Calculated properties

glassy GeO₂, reaction Ge-O + H2O → Ge-OH + H-O of one molecule with one Ge-O bond, arithmetic mean across 3 typical bonds; r²SCAN on r²SCAN+rVV10 geometries (remark: barely checked against measurements; a learned potential made the glass; probably about 0.2 eV too low, to judge by coupled cluster on molecules; at some sites the attacked bond doesn't fully break); transition-state energy (relative to the free gas and the empty glass): 0.92 eV
gas-phase reaction e + ClO₃ → ClO₂ + O⁺ + 2e; PBE0-D3(BJ)//ωB97X-D3(BJ) (remark: not checked against measurements); thermochemical threshold energy at 0 K: 15.47 eV